First-principles data

PBE gives MgGa2S4 (C2/c) (remark: of the electrons alone, at long wavelengths) a refractive index (RI) of 2.37 and an optical birefringence of 0.100.